Compound	Case	Method	Remark	Surface-normal component of the infrared intensity per cell [km/mol]
SiO2 (amorphous, surface OH: 4.1 nm⁻²)	band of the symmetric C-H stretch of CH3 bonded to Si (2 modes per cell) at the reacting site after the step O-H* + SiMe3(NC4H8) → O-SiMe2(NC4H8)* + CH4, 1.5 nm² per periodic cell	rev-vdW-DF2	not checked against measurements; one small patch, and a learned potential made the glass; the product may have lower forms	1.1